Formula  System  Functional  min. d(H–W), adsorbate H to surface W [Å]
atomic H adsorbed on W(110), with half a layer of O in threefold hollows (2×1)  coverage 0.88 per nm²  rev-vdW-DF2  1.87